C15H11NO4S (space group #2) by r2SCAN+rVV10 shifted to the HSE06 gap => onset of direct absorption at 1 per μm 3.63 eV, theoretical onset above band gap 0.08 eV, onset of direct absorption at 10 per μm 3.63 eV, direct absorption at 589 nm 0.00 per μm, efficiency of an ideal solar cell 0.5 μm thick by direct absorption 0.8 %